Compound; Symmetry; System; Functional; Remark; Result
La2Ir4GaSi3; P-4m2; neutral Ga antisite on the Si site (5-fold site), 30-atom cell; BLYP; -; N(E) within ~0.4 eV of EF 0.553 states/eV per atom
MnPdAu4Ni6; Pmm2; -; PBEsol; doubtful; "N(E) within ~0.4 eV of EF 1.343 states/eV per atom; spin polarization near EF -30.35 %; energy relative to the composition-weighted average of MnPd5Ni6 and MnAu5Ni6 in their Pmm2 forms -10.37 meV atom⁻¹"
In3PSb2; P-3m1; Ge substituting for P, 1 in 4; HISS; -; N(E) within ~0.4 eV of EF 0.397 states/eV per atom
Co2NiPtCu6; Pm; -; PBEsol; -; "N(E) within ~0.4 eV of EF 0.752 states/eV per atom; spin polarization near EF -39.73 %; modulus of rigidity (Hill average) 77.50 GPa; E_Hill 205.6 GPa; highest phonon frequency at q = 0 for the cell used in the calculation 289.6 cm-1; maximum local spin moment 1.613 μ_B"
Ba3Fe2InO9; P-3m1; -; MS-B86bl; -; "N(E) within ~0.4 eV of EF 0.141 states/eV per atom; spin polarization near EF 55.03 %; maximum local spin moment 2.953 μ_B"
fluorite-type AuAl2; -; Si on the Al site, 1 in 16; TM; -; N(E) within ~0.4 eV of EF 0.276 states/eV per atom
La2YSb2; P4/mbm; neutral vacant Sb site, 30-atom cell; r2SCAN+SOC; -; N(E) within ~0.4 eV of EF 0.949 states/eV per atom
Bi2O2Te; I4/mmm; H substituting for O, 25% H; PBEsol; doubtful: the average over energy may be far from the value at the Fermi level itself, and can even change the other way; N(E) within ~0.4 eV of EF 0.333 states/eV per atom
NpS; Fm-3m; neutral S interstitial, 32-atom cell; PBEsol; -; "N(E) within ~0.4 eV of EF 2.756 states/eV per atom; spin polarization near EF 79.28 %; total spin moment ms of the cell 63.12 μ_B; maximum local spin moment 3.308 μ_B"
MgZr3Ni8; Cm; -; TM; -; N(E) within ~0.4 eV of EF 0.789 states/eV per atom
fcc Ir; Fm-3m; substitutional Re dopant, 3.7% Re; HSE06; doubtful; N(E) within ~0.4 eV of EF 0.570 states/eV per atom
Fe13Si3; Pm-3m; -; r2SCAN; -; "N(E) within ~0.4 eV of EF 0.695 states/eV per atom; spin polarization near EF -45.14 %; maximum local spin moment 2.803 μ_B"